Simulation summary

Calculations on a Si atom (bonded to 3 O at 1.64 to 1.65 Å and 1 Si at 2.42 Å; 1.5 Å from the defect's centre; 1.3 Å into the amorphous SiO2 from the interface) at an O vacancy (charge 0; 2.6 Å into the amorphous SiO2 from the interface) in a stack of SiO2 on Si(001) under 1.5% biaxial tension with r2SCAN ΔSCF on HSE06 geometries (remark: atoms' shifts narrowly missed their lab check; one small model of the interface; the frozen core made Si's shifts 12% too large in test molecules) yield a Si 2p BE shift vs. the same atom without the defect of -0.69 eV.
Calculations on a Si atom (bonded to 4 C at 1.84 to 1.92 Å; bonded to the added C; 3.2 Å into the 4H-SiC from the interface at the Si face (0001) of 4H-SiC) at interstitial C (charge +1; spin moment 1 μB; 4.3 Å into the 4H-SiC from the interface at the Si face (0001) of 4H-SiC) in a stack of SiO2 on the polar faces of 4H-SiC with r2SCAN ΔSCF on HSE06 geometries (remark: atoms' shifts narrowly missed their lab check; one small model of the interface; the mean of any spin-split line; the frozen core made Si's shifts 12% too large in test molecules) yield a shift in the silicon 2p core-electron binding energy from its mean inside the pristine 4H-SiC of 0.92 eV.